DFT results

| crystal | symmetry | case | theory | remark | CBM depth below vacuum [eV] |
|---|---|---|---|---|---|
| Bi<sub>5</sub>SbS<sub>3</sub>Te<sub>6</sub> | - | neutral vacancy on the S sublattice (VS) (site 1 of 3) in a sheet, 30-atom cell | HSE03 | doubtful: the cells may differ in a second way, such as a distortion that only some of them made, so their differences needn't come from the stated change | 4.1 |
| (110)-oriented monoclinic calcium pyrotantalate surface | C2/m, #12 | 16.3 Å film | MS2 | - | 2.3 |